First-principles data

Calculations on the CH2CH/Ru(10-11) adsorption system with r2SCAN+rVV10//rev-vdW-DF2 (remark: the same calculation in rev-vdW-DF2 missed its lab check) yield a formation energy (against CH4(g) and H2(g)) of 1.17 eV.
Calculations on SiHN(C(CH3)(NCH3))(CH3) adsorbed on Si-terminated MnP-type RhSi(011) (axes b < a < c) with optB88-vdW//rev-vdW-DF2 (remark: the same calculation in rev-vdW-DF2 missed its lab check) yield a formation energy (against CH4(g), NH3(g), SiH4(g) and H2(g)) of 1.58 eV.
With HSE06, we obtain for V_O near the a-Al2O3/a-In3GaZn2O8 interface (z = 1.1 Å into a-In3GaZn2O8 (z = 0 at interface 1), bonding neighbors: 1 Ga, 1 In, 1 Zn, EF = 0 at the a-In3GaZn2O8 VBM, O2 molecules as chemical potential reference) (remark: one site in one model; includes a wider rearrangement of the stack; not converged with the cell's size; not checked against measurements) a formation energy (charge +1) of 0.76 eV and a formation energy (charge 0) of 3.60 eV.
With optB88-vdW//rev-vdW-DF2, we obtain for Al(N(CH3)2)2Cp adsorbed on Al-terminated Al3Ti(110) (remark: the same calculation in rev-vdW-DF2 missed its lab check) a formation energy (against Al(N(CH3)2)2Cp(g)) of -2.73 eV and a formation energy (against Al(s), CH4(g), NH3(g) and H2(g)) of 6.19 eV.
With RPBE//rev-vdW-DF2, we obtain for Hf(CH3O)(MeCp)2(CH2) adsorbed on Si-terminated HfSi(210) (axes b < c < a) (remark: the same calculation in rev-vdW-DF2 missed its lab check) a formation energy (against Hf(s), CH4(g), H2O(g) and H2(g)) of 14.01 eV.
With optB88-vdW//rev-vdW-DF2, we obtain for surface-bound W(CO)5 on silicon-terminated tetragonal WSi2(112) (remark: the same calculation in rev-vdW-DF2 missed its lab check) a formation energy (against W(s), CH4(g), H2O(g) and H2(g)) of 7.88 eV.
Calculations on CCHCHC on Rh(111) with 3.0 preadsorbed I atoms per nm² (in-plane cell area 1.01 nm²) with RPBE//rev-vdW-DF2 (remark: the same calculation in rev-vdW-DF2 missed its lab check on clean surfaces) yield a formation energy (against CH4(g) and H2(g)) of 5.67 eV and a change in adsorption energy from the clean surface (positive if weaker) of 0.26 eV.
Calculations on the Si-terminated MoSi2(10-11) slab (hexagonal bulk structure) with SiHCH3 adsorbed with optB88-vdW//rev-vdW-DF2 (remark: the same calculation in rev-vdW-DF2 missed its lab check) yield a formation energy (against CH4(g), SiH4(g) and H2(g)) of -0.51 eV.
With RPBE//rev-vdW-DF2, we obtain for C2H5 adsorbed on C54-TiSi2(111) with Si termination (remark: the same calculation in rev-vdW-DF2 missed its lab check) a formation energy (against CH4(g) and H2(g)) of 1.53 eV.
Calculations on SiHOC(CH3)(CHC(CH3)(O)) on the (111) surface of molybdenum with rev-vdW-DF2 (remark: this method missed its lab check) yield a formation energy (against CH4(g), H2O(g), SiH4(g) and H2(g)) of 0.79 eV.
With HSE06, we obtain for V_O near the a-Al2O3/a-InGaZnO4 interface (mixed Ga/Zn coordination (2 Ga, 2 Zn), 5.1 Å inside a-InGaZnO4 from interface 1, EF at the top of the a-InGaZnO4 valence band, μ set by molecular O2) (remark: one site in one model; includes a wider rearrangement of the stack; not converged with the cell's size; a lower structure may be missing; not checked against measurements) a formation energy (charge +2) of -2.42 eV.
Calculations on an O vacancy near the SiO2/Si0.5Ge0.5(001) interface, with Si0.5Ge0.5 strained to Si (molecular O2 reference state, Fermi level at Ev of Si0.5Ge0.5, site bonded to 2 Si lying 5.6 Å into amorphous SiO2 from interface 2) with HSE06 (remark: one site in one model; not checked against measurements) yield a formation energy (charge 0) of 5.69 eV.
With rev-vdW-DF2, we obtain for surface-bound CH3C(CH)NH2 on silicon-terminated CoSi2(111) (remark: this method missed its lab check) a formation energy (against CH4(g), NH3(g) and H2(g)) of 2.34 eV.
Calculations on a-In-Ga-Zn-O (In:Ga:Zn = 1:3:6) containing an F_i defect (site where it relaxes to a fluoride ion in the -1 charge state, F coordinated to Ga (1.95 Å) and Zn (2.02 Å), Fermi level at the CBM, relative to ½F2) with r2SCAN (remark: a learned potential made the glass; not checked against measurements; one site in one model) yield a formation energy (charge -1) of -3.63 eV.
Calculations on a-InGaZnO4 + 1 H2O (incorporated molecularly or as 2 OH) (at a site beside a void where it rests at charge 0 as two hydroxyls, with O bonded to Zn at 2.03 Å, Zn at 2.20 Å, In at 2.29 Å, and O bonded to In at 2.18 Å, In at 2.19 Å, Fermi level at the conduction band minimum, against water vapour) with HSE06 (relaxed in HSE06) (remark: a learned potential made the glass; not checked against measurements, and a related check on crystals missed; without dispersion; one site in one model) yield a formation energy (charge 0) of -1.17 eV.
With HSE06, we obtain for interstitial F in amorphous In-Ga-Zn oxide (In:Ga:Zn = 2:1:2) (at a site where it rests at charge -1 as a fluoride ion, with F bonded to Ga at 2.09 Å, Zn at 2.10 Å, In at 2.35 Å, Fermi level at the conduction band minimum, against ½F2) (remark: a learned potential made the glass; not checked against measurements; one site in one model) a formation energy (charge -1) of -2.69 eV.
Calculations on Al(N(CH3)2)F adsorbed on Al-terminated γ-TiAl(110) with r2SCAN+rVV10//rev-vdW-DF2 (remark: the same calculation in rev-vdW-DF2 missed its lab check; the slab's lower magnetic state isn't used) yield a formation energy (against Al(s), CH4(g), NH3(g), HF(g) and H2(g)) of -1.49 eV.
Calculations on a-In-Ga-Zn-O (In:Ga:Zn = 3:1:2) containing an O_i defect (Fermi level at the CBM, chemical potential set by ½O2, site forming a peroxide-type O–O dimer in the 0 charge state, one atom with bond lengths of 2.16 Å to Zn and 2.21 and 2.40 Å to In, the other 2.12 and 2.25 Å to In) with DD-PBE0 (remark: a learned potential made the glass; not checked against measurements, and a related check on crystals missed; one site in one model; includes a lasting rearrangement of the glass) yield a formation energy (charge -2) of -1.80 eV.
With rev-vdW-DF2, we obtain for atomic Ru adsorbed on Al-terminated RuAl(100) precovered with 9.3 Al per nm² (in-plane cell area 1.07 nm²) (remark: this method missed its lab check on clean surfaces) a formation energy (against Ru(s)) of -0.27 eV and a change in adsorption energy from the clean surface (positive if weaker) of -1.80 eV.
With r2SCAN, we obtain for the F_O defect in a-In-Ga-O (In/Ga = 1/1) (threefold O site in the pristine host with Ga at 1.84 Å and In at 2.02 and 2.21 Å, EF = EC, ½F2 and ½O2 as references) (remark: a learned potential made the glass; not checked against measurements; one site in one model) a formation energy (charge +1) of -1.10 eV.
With DD-PBE0, we obtain for interstitial O in amorphous Ga2O3 (at a site where it rests at charge 0 as a peroxide ion, with O bonded to Ga at 1.93 Å, Ga at 1.96 Å, and O bonded to Ga at 2.03 Å, Ga at 2.12 Å, Fermi level at the conduction band minimum, against ½O2) (remark: a learned potential made the glass; not checked against measurements, and a related check on crystals missed; one site in one model) a formation energy (charge 0) of 1.27 eV and a formation energy (charge -2) of -3.34 eV.
With optB88-vdW//rev-vdW-DF2, we obtain for Ta(NH2)(HF)F2_ad on N-term. ε-TaN(10-11) (remark: the same calculation in rev-vdW-DF2 missed its lab check; some starts fell apart, so it may be short-lived) a formation energy (against Ta(s), HF(g), NH3(g) and H2(g)) of -5.68 eV.
With RPBE//rev-vdW-DF2, we obtain for surface-bound SiFCH3 on silicon-terminated Mo3Si(110) (remark: the same calculation in rev-vdW-DF2 missed its lab check) a formation energy (against CH4(g), SiH4(g), HF(g) and H2(g)) of -0.99 eV.
With RPBE//rev-vdW-DF2, we obtain for the BN/Ir(111) adsorption system (remark: the same calculation in rev-vdW-DF2 missed its lab check) a formation energy (against BH3(g), NH3(g) and H2(g)) of 0.10 eV.